Calculated properties

r2SCAN gives Cd4SSe2Te in #65 an isotropic shear modulus μ (Hill approximation) of 30.32 GPa, a Hill Young's modulus EH of 79.08 GPa, a Poisson's ratio νH in the Hill approximation of 0.304, a vL (polycrystal) of 3.990 km/s, a transverse wave speed cT in a polycrystalline solid of 2.117 km/s and a ΘD (elastic) of 245.8 K.